Simulation summary

At the r2SCAN meta-GGA level, CdI2-type palladium ditelluride (+2.25% shear strain between [0001] and [1-100]) shows a density of states within about 0.2 eV of the Fermi energy of 0.464 states/eV per atom, a ⟨vF⟩ of 6.274 10⁵ m/s, a strain-induced change in total energy of 0.532 meV/atom and a shear stress of 0.229 GPa.
According to HSE03, trigonal TiSTe (space group P3m1) has a density of states within about 0.2 eV of the Fermi energy of 0.278 states/eV per atom.
At the r2SCAN meta-GGA level, cubic LaAg5 (space group F-43m) shows a density of states within about 0.2 eV of the Fermi energy of 0.537 states/eV per atom.
According to rSCAN, Nb2TiTa2C5 (space group R3m) has a density of states within about 0.2 eV of the Fermi energy of 0.297 states/eV per atom.
According to r2SCAN meta-GGA, Mg3RuPd2Sn3 (space group P-62m) (remark: doubtful) has a density of states within about 0.2 eV of the Fermi energy of 0.451 states/eV per atom.
According to DFT (PBEsol), Hf4BC3 (space group Pm-3m) (+2.4% uniaxial strain along [111], other dimensions held) has a density of states within about 0.2 eV of the Fermi energy of 0.269 states/eV per atom, a strain-induced change in total energy of 9.184 meV/atom and a uniaxial normal stress (compression negative) of 9.787 GPa.
At the DFT (PBEsol) level, Ta4V (space group I4/m) shows a density of states within about 0.2 eV of the Fermi energy of 1.464 states/eV per atom.
At the r2SCAN meta-GGA level, Ta2N (space group P-31m) (+0.75% biaxial strain in the (0001) plane) shows a density of states within about 0.2 eV of the Fermi energy of 0.326 states/eV per atom, a strain-induced change in total energy of 2.232 meV/atom and a half-trace of the in-plane stress tensor (compression negative) of 3.780 GPa.
According to SOGGA11, orthorhombic ZrW3Si2 (space group Fmm2) (on the lattice of ZrTa3Si2) has a density of states within about 0.2 eV of the Fermi energy of 0.815 states/eV per atom.
At the vdW-DF3-opt1 level, monoclinic Sr2BaNbO6 (space group C2/m) shows a density of states within about 0.2 eV of the Fermi energy of 1.008 states/eV per atom.
According to DFT-LDA, orthorhombic Ag2Cu4Pt (space group Imm2) (+3.6% uniaxial strain along [100]) has a density of states within about 0.2 eV of the Fermi energy of 0.309 states/eV per atom.
According to DFT (PBEsol), Li8Hg (space group I4/mmm) (remark: doubtful: the k-mesh, or the interpolation on it, may be too coarse) has a density of states within about 0.2 eV of the Fermi energy of 0.410 states/eV per atom.
At the HSE06 hybrid DFT level, trigonal LaErLi2Si2 (space group P-3m1) shows a density of states within about 0.2 eV of the Fermi energy of 0.142 states/eV per atom, a spin polarisation of the electronic states near the Fermi level of 13.54 % and a largest atomic spin magnetic moment of 3.037 μB.
According to rMS-RPBEl, HfPdRuGa (space group F-43m) (on the lattice of HfPdNiGa) has a density of states within about 0.2 eV of the Fermi energy of 0.630 states/eV per atom and a ⟨vF⟩ of 4.187 10⁵ m/s.
At the HSE06 hybrid DFT level, C54 titanium digermanide (-0.5% biaxial strain in the (010) plane) shows a density of states within about 0.2 eV of the Fermi energy of 0.268 states/eV per atom, a strain-induced change in total energy of 0.912 meV/atom and a half-trace of the in-plane stress tensor (compression negative) of -1.876 GPa.
At the HSE12s level, trigonal TiMo5 (space group P-3m1) shows a density of states within about 0.2 eV of the Fermi energy of 0.478 states/eV per atom.
At the DFT (PBEsol) level, cubic tantalum (Ta) (space group Fd-3m) shows a density of states within about 0.2 eV of the Fermi energy of 1.063 states/eV per atom, a polycrystalline shear modulus in the Voigt-Reuss-Hill approximation of 65.95 GPa, a Young's modulus E in the Hill approximation of 179.0 GPa, a second-order elastic constant C11 of 300.3 GPa, a second-order elastic constant C12 of 163.4 GPa and a second-order elastic constant C44 of 64.35 GPa. In the lab, Ta (Im-3m) shows a Young's modulus of 186 GPa (wire). In the lab, Ta (bcc, Im-3m) shows a shear modulus of 69.2 GPa (polycrystal, 298 K).
According to DFT (PBEsol), orthorhombic Sc3Pb7 (space group Cmmm) has a density of states within about 0.2 eV of the Fermi energy of 0.537 states/eV per atom, a polycrystalline shear modulus in the Voigt-Reuss-Hill approximation of 21.34 GPa, a Young's modulus E in the Hill approximation of 57.18 GPa, a Poisson's ratio (Hill) of 0.340, a polycrystalline P-wave velocity of 2.931 km s⁻¹ and a vt (polycrystal) of 1.444 km s⁻¹.
According to DFT (PBEsol), Ru7Co (space group Fm-3m) has a density of states within about 0.2 eV of the Fermi energy of 1.052 states/eV per atom, a second-order elastic constant C11 of 530.0 GPa and a second-order elastic constant C12 of 235.2 GPa.
According to HSE06 hybrid DFT, tetragonal ScPt5Sb (space group P4/mmm) has a density of states within about 0.2 eV of the Fermi energy of 0.086 states/eV per atom.
According to LDA+SOC, AlB2-type yttrium disilicide (+2% uniaxial strain along [0001], other dimensions held) has a density of states within about 0.2 eV of the Fermi energy of 0.585 states/eV per atom and a ⟨vF⟩ of 7.000 10⁵ m/s.
According to HISS, NbV3Mo2Si2 (space group Pmm2) (+1.5% uniaxial strain along [010]) has a density of states within about 0.2 eV of the Fermi energy of 0.302 states/eV per atom, a strain-induced change in total energy of 4.025 meV/atom and a uniaxial normal stress (compression negative) of 6.149 GPa.
According to DFT-LDA, 1T''-VTe2 (space group C2/m) (+5.4% shear strain between [100] and [010]) has a density of states within about 0.2 eV of the Fermi energy of 0.603 states/eV per atom.
At the DFT-LDA level, Sc2ZrIn (space group P4/mmm) shows a density of states within about 0.2 eV of the Fermi energy of 0.961 states/eV per atom and a ⟨vF⟩ of 2.835 10⁵ m/s.
According to TASK, orthorhombic BaSrRu2O6 (space group Imm2) has a density of states within about 0.2 eV of the Fermi energy of 0.273 states/eV per atom, a spin polarisation of the electronic states near the Fermi level of -44.76 % and a largest atomic spin magnetic moment of 1.630 μB.
According to r2SCAN meta-GGA, InBi (space group P4/nmm) (+2% uniaxial strain along [110], other dimensions held) (remark: doubtful: the k-mesh, or the interpolation on it, may be too coarse) has a density of states within about 0.2 eV of the Fermi energy of 0.241 states/eV per atom and a ⟨vF⟩ of 5.849 10⁵ m/s.
At the optPBE-vdW level, CaMgSn2Al (space group I-4m2) (on the lattice of CaMgGa2Al) shows a density of states within about 0.2 eV of the Fermi energy of 0.385 states/eV per atom.
At the r2SCAN meta-GGA level, tetragonal CaAg2Si2 (space group I4/mmm) (+2.4% biaxial strain in the (100) plane) shows a density of states within about 0.2 eV of the Fermi energy of 0.284 states/eV per atom, a strain-induced change in total energy of 11.22 meV/atom and a half-trace of the in-plane stress tensor (compression negative) of 3.714 GPa.
According to HSE12s, trigonal ZrTi3Bi2P2 (space group P3m1) has a density of states within about 0.2 eV of the Fermi energy of 0.277 states/eV per atom.
According to DFT-LDA, orthorhombic TaMo2BC (space group Pmc2_1) has a density of states within about 0.2 eV of the Fermi energy of 0.527 states/eV per atom.
According to SCAN, tetragonal TaTiMoPd (space group P4mm) (+4.5% shear strain between [100] and [001]) has a density of states within about 0.2 eV of the Fermi energy of 0.709 states/eV per atom and a ⟨vF⟩ of 3.563 10⁵ m/s.
At the r2SCAN meta-GGA level, tetragonal CrIrPd6 (space group P4/mmm) (remark: doubtful) shows a density of states within about 0.2 eV of the Fermi energy of 1.066 states/eV per atom, a spin polarisation of the electronic states near the Fermi level of 42.60 % and a largest atomic spin magnetic moment of 3.487 μB.